Q: What does r²SCAN+rVV10 give for the etch step (*Si)2(*SiH)CH + HCl(g) → (*Si)(*SiH)CH2 + *SiCl (HCl breaking the C-Si back bond; C in place of the reacting Si atom) on H-terminated Si(100)-(2×1) (one H per dimer atom) (computational cell spanning 1.18 nm² in the surface plane) (remark: this method missed its lab check on barriers)?
A: The activation barrier (from the adsorbed state) is 1.30 eV, the transition-state energy (relative to the separated reactants) is 1.06 eV, the reverse barrier is 1.40 eV and the overall barrier (largest rise from any state to a later one) is 1.30 eV.

Q: What does PBE0-D3(BJ) on r²SCAN+rVV10 geometries give for the reaction Al-O + H2 → Al-H + H-O of one molecule with one Al-O bond in amorphous-phase Al2O3 (single reaction site picked for a low TS: breaking bond 1.72 Å, first shell of attacked Al 4 O, first shell of leaving O 3 Al, angles to the bond at leaving atom 127° and 148°) (remark: barely checked against measurements; a learned potential made the glass; other bonds change too; probably about 0.2 eV too low, to judge by coupled cluster on molecules; the search is unsure in glasses with a metal; the attacked bond doesn't fully break; a higher saddle may lie on the way)?
A: The activation barrier (from the molecule's lowest state beside the bond) is 0.67 eV.

Q: What does RPBE//r²SCAN+rVV10 give for the reaction SiH3CH3(g) → SiH2CH3* + H* (dissociative adsorption) at the two atoms of one dimer (bare Si and bare Si) on clean Si0.5Ge0.5(001)-2×1 (2.46 nm² cell) (remark: r2SCAN+rVV10 missed its lab check on barriers; one random arrangement of the alloy)?
A: The activation barrier (from the adsorbed state) is 0.33 eV, the transition-state energy (relative to the separated reactants) is 0.36 eV, the reverse barrier is 1.91 eV and the overall barrier (largest rise from any state to a later one) is 0.36 eV.

Q: What does HSE06-D3(BJ)//r²SCAN+rVV10 give for the reaction O-H* + HfCl4 → O-HfCl3* + HCl (first ligand exchange) on AlN(10-10), with one OH on each top Al and one H on each top N (0.93 nm² cell) (remark: r2SCAN+rVV10 missed its lab check on barriers; a lower path may exist)?
A: The activation barrier (from the adsorbed state) is 1.29 eV and the transition-state energy (relative to the separated reactants) is -1.30 eV.

Q: What does r²SCAN+rVV10 give for the reaction SiH4(g) → SiH3* + H* (dissociative adsorption; SiH3 goes to the N atom and H to the Ga atom) at two bonded surface atoms (bare Ga and bare N) on clean GaN(11-20) (1.14 nm² cell) (remark: this method missed its lab check on barriers)?
A: The activation barrier (from the adsorbed state) is 0.45 eV, the transition-state energy (relative to the separated reactants) is -0.25 eV, the reverse barrier is 1.66 eV and the overall barrier (largest rise from any state to a later one) is 0.45 eV.

Q: What does ωB97M-V//r²SCAN+rVV10 give for the reaction O-H* + Hf(OMe)4 → O-Hf(OMe)3* + MeOH (first ligand exchange) on monoclinic HfO2(-111) with hydroxyl coverages of 2.3 OH/nm² (terminal) and 2.3 OH/nm² (bridging) (cell cross-section 1.31 nm² parallel to the surface) (remark: r2SCAN+rVV10 missed its lab check on barriers; a higher saddle may lie on the way)?
A: The activation barrier (from the adsorbed state) is 0.87 eV, the transition-state energy (relative to the separated reactants) is -3.41 eV, the reverse barrier (from the adsorbed products) is 0.29 eV and the overall barrier (largest rise from any state to a later one, desorption included) is 1.58 eV.

Task: estimate the optB88-vdW//r²SCAN+rVV10 result for the reaction O-H* + RuCpEt(CO)2 → O-Ru(C5H5)(CO)2* + C2H6 (RuCpEt(CO)2 = dicarbonyl(cyclopentadienyl)(ethyl)ruthenium) on TiN(111) with θ(O) = 1 at the next N sites and θ(H) = 1/3 on top of the O (cell footprint 0.93 nm²) (remark: r2SCAN+rVV10 missed its lab check on barriers).
Answer: activation barrier (from the adsorbed state) 2.34 eV and transition-state energy (relative to the separated reactants) 1.32 eV

Q: What does HSE06-D3(BJ)//r²SCAN+rVV10 give for the reaction O-Mo(NtBu)2(NMe2)* + H2O + H2O → O-Mo(NtBu)2(OH)* + HNMe2 + H2O (co-reactant's ligand exchange; following O-H* + Mo(NtBu)2(NMe2)2 → O-Mo(NtBu)2(NMe2)* + HNMe2; the grafted Mo is bonded to one O of the surface) on low-cristobalite SiO2(101) with 4.9 single silanol groups per square nanometre (cell cross-section 1.63 nm² parallel to the surface) (remark: r2SCAN+rVV10 missed its lab check on barriers)?
A: The activation barrier (from the adsorbed state) is 0.06 eV, the transition-state energy (relative to the separated reactants) is -0.55 eV, the reverse barrier (from the adsorbed products) is 0.72 eV and the overall barrier (largest rise from any state to a later one, desorption included) is 1.53 eV.

Q: What does rev-vdW-DF2//r²SCAN+rVV10 give for the reaction Ru(cymene)(chd) → C16H21Ru* + H* (by C-H scission; Ru(cymene)(chd) = (1,3-cyclohexadiene)(p-cymene)ruthenium) on Cu2O(100) with a bridging OH density of 5.6 nm⁻², as a model of the native oxide on Cu (cell footprint 1.43 nm²) (remark: r2SCAN+rVV10 missed its lab check on barriers; a lower path may exist; crowded by its periodic images)?
A: The activation barrier (from the adsorbed state) is 1.53 eV.

Task: estimate the RPBE//r²SCAN+rVV10 result for the reaction SiH2Cl2(g) → SiH2Cl* + Cl* (dissociative adsorption) at the two atoms of one dimer (bare Si and bare Si) on otherwise hydrogen-terminated silicon (001)-(2×1) with one antimony atom in the nearest equivalent top site not bonded to the reaction site (Sb without H, 2.36 nm² supercell) (remark: r2SCAN+rVV10 missed its lab check on barriers).
Answer: activation barrier (from the adsorbed state) 0.09 eV, transition-state energy (relative to the separated reactants) 0.19 eV, reverse barrier 1.87 eV and overall barrier (largest rise from any state to a later one) 0.19 eV

Task: estimate the rev-vdW-DF2//r²SCAN+rVV10 result for the reaction C3H9OSi* + H* → C3H10OSi at a full inhibitor layer of (dimethylamino)trimethylsilane (bound by SiMe3(NMe2) + H* → SiC3H9* + C2H7N; 2.7 per nm²) on native oxide of molybdenum, modeled as amorphous MoO3 with 4.1 OH per nm² (cell footprint 1.46 nm²) (remark: r2SCAN+rVV10 missed its lab check on layers' densities and losses; an approximate top, which may be no true saddle; one patch of a glass that a learned potential made).
Answer: activation barrier 0.99 eV

Task: estimate the r²SCAN+rVV10 result for the reaction [C5H7O2]* + WCl5 → Cl* + [C5H7O2]WCl4* at a full inhibitor layer of acetylacetone (enol) (bound by Hacac → C5H7O2* + ½ H2; 2.7 per nm²) on W(110) (clean surface) (cell footprint 1.48 nm²) (remark: not checked against measurements; from a constrained structure, not a true saddle; the adsorbed precursor is ionized, so this holds only at about one per cell; the top may be a constrained point on the way into the layer).
Answer: activation barrier (from the adsorbed state) 0.89 eV

Q: What does rev-vdW-DF2//r²SCAN+rVV10 give for the etch step (*Ge)2(*GeCl)GeCl + HF(g) → (*Ge)2GeClF + *GeHCl (HF breaking the Ge-Ge dimer bond) on Cl-terminated Ge(100)-(2×1) (one Cl per dimer atom) (computational cell spanning 1.28 nm² in the surface plane) (remark: r2SCAN+rVV10 missed its lab check on barriers)?
A: The activation barrier (from the adsorbed state) is 1.34 eV, the transition-state energy (relative to the separated reactants) is 1.12 eV, the reverse barrier is 0.67 eV and the overall barrier (largest rise from any state to a later one) is 1.34 eV.

Task: estimate the rev-vdW-DF2 on r²SCAN+rVV10 geometries result for the reaction Si-O + H2 → Si-H + H-O of one molecule with one Si-O bond in borophosphosilicate glass with three B and two P to 14 Si (modelled as Si28B6P4O75) (at one 1.62 Å bond picked for a low product, with the attacked Si bonded to 4 O, and the leaving O to 1 B and 1 Si at an angle of 121° to the bond) (remark: barely checked against measurements; the glass is a bond-switching model; other bonds change too; probably about 0.2 eV too low, to judge by coupled cluster on molecules).
Answer: activation barrier (from the molecule's lowest state beside the bond) 2.23 eV

Q: What does HSE06-D3(BJ)//r²SCAN+rVV10 give for the reaction N-H* + SiMe2(nBu)(NMe2) → N-SiMe2(nBu)* + HNMe2 (SiMe2(nBu)(NMe2) = butyl(dimethylamino)dimethylsilane) on a-Si3N4 surface bearing 4.3 NH2 groups and 4.3 NH groups per nm² (cell footprint 2.33 nm²) (remark: r2SCAN+rVV10 missed its lab check on barriers; its edge-sharing tetrahedra may be unusually reactive; one patch of a glass that a learned potential made; the slab has a lower form)?
A: The activation barrier (from the adsorbed state) is 1.34 eV and the transition-state energy (relative to the separated reactants) is 0.41 eV.

Task: estimate the optB88-vdW//r²SCAN+rVV10 result for the reaction HfCp(NMe2)3 → Hf(NMe2)3* + C5H5* (HfCp(NMe2)3 = (cyclopentadienyl)tris(dimethylamido)hafnium) on bare Co(0001) (0.84 nm² cell) (remark: r2SCAN+rVV10 missed its lab check on barriers; crowded by its periodic images; from a constrained structure, not a true saddle).
Answer: activation barrier (from the adsorbed state) 0.69 eV

Task: estimate the r²SCAN+rVV10 result for the reaction OH* + H2 → H* + H2O on wurtzite-type CoO(0001) surface with a bridging OH coverage of 5.7 nm⁻² (model of the native oxide of Co) (cell footprint 1.40 nm²) (remark: this method missed its lab check on barriers).
Answer: activation barrier (from the adsorbed state) 0.31 eV and transition-state energy (relative to the separated reactants) 0.20 eV

Task: estimate the rev-vdW-DF2//r²SCAN+rVV10 result for the reaction H2 → H* + H* on bare TiC(100) slab (cell footprint 1.21 nm²) (remark: r2SCAN+rVV10 missed its lab check on barriers).
Answer: activation barrier (from the adsorbed state) 0.80 eV and transition-state energy (relative to the separated reactants) 0.67 eV

Task: estimate the RPBE//r²SCAN+rVV10 result for the reaction H* + H* → H2(g) (recombinative desorption) at the two atoms of one dimer (Si-H and Si-H) on H-covered Si(001)-2×1, with one C atom just under the site (2.36 nm² cell) (remark: r2SCAN+rVV10 missed its lab check on barriers).
Answer: activation barrier 2.50 eV and reverse barrier (from the adsorbed products) 0.61 eV

Task: estimate the r²SCAN+rVV10 result for the reaction Sn (second layer) + Si (top layer) → Sn (top layer) + Si (second layer) (direct exchange between the top two layers; the two bonded atoms swap places directly, with no adatom or vacancy to help) on H-passivated Si(001)-(2×1) with +1.5% biaxial in-plane strain (cell cross-section 2.44 nm² parallel to the surface) (remark: not checked against measurements).
Answer: activation barrier 2.99 eV and reverse barrier 2.88 eV

Q: What does optB88-vdW//r²SCAN+rVV10 give for the reaction C4H7O* → C3H7* + CO* at a full inhibitor layer of butanoic acid (bound by nPrCOOH → C4H7O* + O* + ½ H2; 3.9 per nm²) on Mo(110) (clean surface) (cell footprint 1.54 nm²) (remark: r2SCAN+rVV10 missed its lab check on layers' densities and losses)?
A: The activation barrier is 1.40 eV.

Q: What does RPBE//r²SCAN+rVV10 give for the reaction Ru(EtCp)(NC4H4) → C11H12NRu* + H* (by C-H scission; Ru(EtCp)(NC4H4) = (ethylcyclopentadienyl)(pyrrolyl)ruthenium) on bare C54-TiSi2(001) slab (cell footprint 1.57 nm²) (remark: r2SCAN+rVV10 missed its lab check on barriers; its electronic state is in doubt; the adsorbed molecule has a nearly broken bond; the slab has a lower form)?
A: The activation barrier (from the adsorbed state) is 1.04 eV.